First-principles data

| formula | space group | method | result |
|---|---|---|---|
| Mg2Rh5PdB2 | P4/mbm | r²SCAN | Re εr at 633 nm wavelength -6.1; imaginary permittivity ε″ at 633 nm 24 |
| K4Ac3PuS8 | R-3m, #166 | r2SCAN+rVV10 | occupation n_3p per K atom 6.0; band center ε_3p − E_VBM of occupied K states -13.79 eV; occupation n_6d per Ac atom 1.8; occupation n_5f per Ac atom 0.5; band center ε_5f − E_VBM of occupied Ac states -2.99 eV; occupation n_6d per Pu atom 1.9 |
| ammonium squarate | C2/m, #12 | r2SCAN+rVV10 | energy separation between the two highest valence bands 0.49 eV |
| NiPt | P2/m, #10 | r²SCAN | plasma energy 4.48 eV; r.m.s. Fermi speed 4.28 ×10⁵ m/s; bulk resistivity × electron mean free path 11.3 ×10⁻¹⁶ Ω m²; lowest plasma frequency ωp 2.46 eV; Drude plasma energy (maximum over directions) 5.28 eV; product of resistivity and electron mean free path along the most favourable axis 8.40 ×10⁻¹⁶ Ω m² |
| FeIr4CuGa2 | P4/mmm | r²SCAN | Re εr at 633 nm wavelength 5.9; imaginary permittivity ε″ at 633 nm 22 |
| Ca4SbAs2 | I-42d, #122 | r2SCAN+rVV10 | Ca 3d partial density of states at the Fermi level per eV per Ca atom 0.28; Sb 5s partial density of states at the Fermi level per eV per Sb atom 0.007; Sb 5p partial density of states at the Fermi level per eV per Sb atom 1.50; As 4s partial density of states at the Fermi level per eV per As atom 0.006; As 4p partial density of states at the Fermi level per eV per As atom 1.07 |
| Ba6CmO8 | Fm-3m, #225 | r²SCAN | closest curium–oxygen separation 2.28 angstrom; shortest Ba–O bond length 2.73 angstrom |
| La5IrS4 | I4/m, #87 | r2SCAN+rVV10 | unscreened free-carrier plasma energy ħω_p 2.36 eV; smallest principal Drude plasma energy ħω_p 2.17 eV; lowest-energy plasmon 11.57 eV; percentage of solar radiation absorbed by an opaque slab 60 %; visible light transmission (VLT) through a 10 nm film 69 %; width of the hyperbolic region 0.00 eV |
| LaYAu2 | P4/mmm, #123 | r²SCAN | ε2^inter(3 eV) 4.4; ε2^inter(5 eV) 9.0 |
| Ac4Co3FeO12 | P-1, #2 | r2SCAN+U | avg. Bader charge (Co) 1.53 e; avg. Bader charge (Fe) 1.90 e; avg. Bader charge (Ac) 2.29 e; avg. Bader charge (O) -1.30 e |
| Ni2InGe | P21/m | r²SCAN | C_abs/V of a small sphere in water (400–700 nm) 16 μm²/μm³; C_abs/V of a small sphere in water (700–1350 nm) 5.5 μm²/μm³ |
| Mn5Se8 | P-3m1, #164 | r²SCAN | incompressibility 38 GPa |